Ru(0001) (clean surface), ordered monolayer of the alcohol C8H18O (R-OH → RO* + ½ H2, R = octyl), 5.29 × 10¹⁴ molecules/cm², 1 per cell by optB88-vdW on rev-vdW-DF2 geometries (remark: not checked against measurements) -> average reaction energy per adsorbate (uncoated surface and gas as reference, negative = favourable) -1.60 eV
gas-phase reaction AlH2(SiH3) → AlH + SiH4 by CCSD(T)//PBE0-D3(BJ) (remark: not checked against measurements) -> one-step enthalpic barrier at 298 K 179.3 kJ mol⁻¹
wurtzite GaN, point defect K_Ga, spin magnetic moments of 0 and 1 μB in charge states +2 and +1, respectively by r2SCAN (remark: the spin is unsure; may be a broken-symmetry spin state; one charge would lose its carrier to a band; such values missed their lab check) -> effective phonon energy at charge +2, +2/+1 configuration coordinate 28 meV, reorganization energy in charge state +1, from the optimized geometry of charge state +2 0.33 eV, Huang–Rhys factor for lattice relaxation after the charge-state change +2 → +1, evaluated in charge state +1 8.7, effective phonon energy at charge +1, +2/+1 configuration coordinate 25 meV, emission linewidth at 0 K for electron capture by the +2 charge state 0.29 eV
amorphous 1:2:1 indium-gallium-zinc oxide, O atom (bonded to 2 Ga and 1 Zn at 1.86 to 1.96 Å), pristine, quenched model 3 by r2SCAN (remark: such values missed their lab check; a learned potential made the glass) -> ¹⁷O quadrupole coupling constant (C_Q) 5.04 MHz, electric-field-gradient (EFG) asymmetry η 0.55
wurtzite-structure AlN with 12.5% cation-site occupancy by silicon and 4.17% charge-compensating metal-site vacancies, unstressed, one Al40Si6N48 SQS, uniform polarity inversion across the flat-layer hexagonal state by r²SCAN+rVV10 -> V‡ per cation site 19.11 Å³, (c/a)_TS 1.284, calculated bandgap energy (at the transition state) 3.70 eV
amorphous 3:2:1 indium-gallium-zinc oxide, In atom (bonded to 5 O; 3.96 Å from the defect) at an O vacancy (charge 0; the missing O was bonded to 3 In and 1 Ga; nearest metals Ga at 1.4 Å, In at 1.8 Å, In at 2.3 Å, In at 2.9 Å and Ga at 3.7 Å) by LAK on r²SCAN geometries (remark: such values missed their lab check, which had only other elements; a learned potential made the glass; the structure isn't a minimum in HSE06) -> indium-115 quadrupolar coupling C_Q 214 MHz
second intermediate in the aqueous oxidation of the Ga-P bond of Ga(OH)2(H2O)-PH2 (a cluster model of GaP) by H2O2, 3 further explicit waters, etchant at 1 mol/L, multistep oxidation; at this point: with the bond whole and a new group other than water on the metal after the oxidant has split by B3LYP-D4/C-PCM -> length of the Ga–P bond to the leaving group 2.604 Å
an isolated pair of neutral He and Fe atoms, lowest electronic state found, classical scattering by the repulsive part of the potential, by centre-of-mass energy by scalar-relativistic MP2 (remark: not checked against measurements) -> transport cross section at 100 eV 1.14 Å², transport cross section at 300 eV 0.552 Å², transport cross section at 1000 eV 0.221 Å², transport cross section at 3000 eV 0.0760 Å²
stack of MoS2, WS2 and WS2 (bottom to top) in AbA BcB AbA stacking, bottom-up stacking notation, uppercase anions, strained into a commensurate 1×1 cell by HSE06 on r²SCAN+rVV10 geometries (remark: not checked against measurements) -> calculated bandgap energy 1.40 eV
tetragonal BaTiO3 [P4mm], interstitial Si by DD-RSH-CAM + a hydrogenic model with r²SCAN's band mass (remark: the perfect host is probably unstable at 0 K; a lower state may be missing; this method missed its lab check) -> (+2/+1) defect level above the top of the valence band 4.35 eV, (+2/+1) defect level below the bottom of the conduction band 0.00 eV, (+1/0) defect level above the top of the valence band 4.35 eV, (+1/0) defect level below the bottom of the conduction band 0.00 eV
zincblende InP, point defect Au_In by HSE06 (remark: may be too deep) -> PL FWHM (300 K, hole capture, initial charge -2) 0.20 eV
orthorhombic LuNiC2 [Amm2, #38], r2SCAN-relaxed structure, a < b < c by r²SCAN+SOC + Boltzmann transport with a constant relaxation time (remark: the same calculation in r2SCAN missed its lab check on Hall coefficients for a constant mean free path; the lattice has imaginary phonons at 295 K in one or more functionals; a component's sign depends on the scattering that is assumed; so anisotropic that a polycrystal's value can lie far from the mean) -> ordinary Hall effect (OHE) coefficient in a weak a-axis magnetic field at 295 K (negative for electrons) 36.4 ×10⁻¹⁰ m³/C, low-field ordinary Hall constant at 295 K for a field applied along the b direction (positive if hole-like) 0.178 ×10⁻¹⁰ m³/C, low-field ordinary R_H (295 K, H ∥ c) 1.12 ×10⁻¹⁰ m³/C, low-field ordinary Hall constant at 295 K, averaged over field directions (positive if hole-like) 12.6 ×10⁻¹⁰ m³/C
cubic TiN [Fm-3m, #225], freestanding 1.2 nm thick membrane with (110) surface orientation, made, 8-atomic-layer film with current flowing along [001] at 300 K by RPBE on rescaled r²SCAN geometries (remark: not checked against measurements) -> ballistic conductance per width G/W at -0.2 eV relative to the Fermi level 13.4 G₀/nm, ballistic conductance per width G/W at -0.1 eV relative to the Fermi level 14.7 G₀/nm, ballistic conductance per width G/W at +0.1 eV relative to the Fermi level 16.0 G₀/nm, ballistic conductance per width G/W at +0.2 eV relative to the Fermi level 16.6 G₀/nm
amorphous Ta4N5 with one Ta atom replaced by Ga, mean of the per-site values by RPBE on r²SCAN geometries (remark: not checked against measurements; a learned potential made the glass) -> E_sub (vs. bulk Ga and bulk Ta) 1.84 eV
amorphous form of InGaZnO4, In atom (with a share of the trapped electrons; neighbours O at 2.08, 2.10 and 2.36 Å; nearest metal Zn at 2.93 Å; 3.27 Å from the defect) at an O vacancy holding one H (charge -1; as H on metal; the missing O was bonded to 2 In, 1 Ga and 1 Zn; nearest metals Zn at 1.6 Å, Ga at 2.2 Å, In at 2.4 Å, Ga at 3.1 Å and In at 3.3 Å) by HSE06 ΔSCF on r²SCAN geometries (remark: not checked against measurements; a learned potential made the glass; metals trap two of the electrons, and in HSE06 such forms are almost never as stable as charge +1; without the cell's charged background, about 0.2 eV higher per unit of positive charge) -> ΔE_B(In 3d) with respect to the pristine-film In average -0.25 eV
gas-phase EI fragmentation pathway PtOCl2 + e⁻ → PtCl2 + O⁺ + 2e⁻ by CCSD(T)//ωB97X-D3(BJ) (remark: not checked against measurements; a ground state's spin is unsure) -> thermodynamic threshold (T = 0 K) 15.99 eV